formula, symmetry, case, theory, remark, result, observed
diniobium pentoxide (Nb2O5), C2/m, "Co-on-Nb substitution, 12.5% Co doping", HSE06 hybrid DFT, -, calculated HOMO-LUMO energy gap ΔEHL 1.751 eV; net spin magnetic moment per cell 4 μB; maximum local spin moment 2.587 μB, -
InGa5AsSb5, P3m1, "P substituting for Sb (site 1 of 5), 1 in 20", r2SCAN meta-GGA, -, substitution energy E_sub -0.11 eV, -
Ir2Ni4GaSi, P-4m2, -, PBEsol+DMFT, -, largest lasting magnetic moment of any d shell in the paramagnetic regime 0.274 μB; largest instantaneous d-electron local moment 1.040 μB, -
cadmium germanium diarsenide (CdGeAs2), Cm, -, DFT (PBEsol), -, a 7.227 Å; lattice constant b 4.180 Å; cell parameter along the c axis 7.196 Å; crystal density 5.429 g/cm^3; nearest-neighbor distance averaged over all atoms 2.473 Å; mean separation ⟨d⟩ between arsenic and its 4 closest neighbors 2.553 Å, CdGeAs2 (I-42d): density = 5.6 g/cm³ (crystalline state)
La2Pd2ZnSn, Pmc21, -, DFT (PBEsol), -, polycrystalline P-wave velocity 3.658 km s⁻¹; transverse elastic wave velocity in the polycrystal 1.581 km s⁻¹; θD from elastic constants 189.3 K, -
K2CdCl4, C2/m, -, HSE06 hybrid DFT, -, calculated Eg 4.96 eV, -
Na2TlFeO4, P2/m, "Hf-on-Tl substitution, 1 out of 4", HSE06 hybrid DFT, "doubtful: the run may have ended in a false, metastable or unconverged electronic or spin state", calculated max. energy gap near EF 2.478 eV; calculated HOMO-LUMO energy gap ΔEHL 0.000 eV; net spin magnetic moment per cell 0.000 μB; maximum local spin moment 4.101 μB, -
Sc2PdAg, Fm-3m, "neutral Sc-on-Pd antisite defect, 32 atoms per supercell", MS-B86bl, -, DOS near EF (about ±0.4 eV) 0.792 states/eV per atom, -
Ir2Rh, P4/mmm, -, HLE17, -, DOS near EF (about ±0.4 eV) 1.268 states/eV per atom, -
ScTiAg4, P4/mmm, "Pd substituting for Ag (next to 5 Ag, 4 Sc and 1 Ti), 1 in 16", r2SCAN meta-GGA, -, DOS near EF (about ±0.4 eV) 0.429 states/eV per atom; spin polarization ratio near the Fermi energy 10.80 %; net spin magnetic moment per cell 3.496 μB; maximum local spin moment 0.822 μB, -
ordered TaSe1.5Te0.5, P-6m2, -, DFT-LDA, -, DOS near EF (about ±0.4 eV) 0.752 states/eV per atom, -
FeAuZn, P4/nmm, -, DFT (PBEsol), -, lowest zone-centre optic mode frequency (negative when imaginary) 56.30 1/cm, -